Computed values

Calculations on the band of the O-H stretch of OH bonded to Si (one mode per cell) at the reacting site before the step O-SiMe3* + AlMe3 → O-AlMe2* + SiMe4 (earlier: SiMe3(NMe2) binds at O-H and loses NMe2 as HNMe2) on α-cristobalite SiO2(101) surface with 4.9 single silanol groups per nm² (1.6 nm² cell) with r²SCAN+rVV10 (remark: not checked against measurements) yield an IR band intensity per simulation cell (electric field along the surface normal) of 31 km/mol.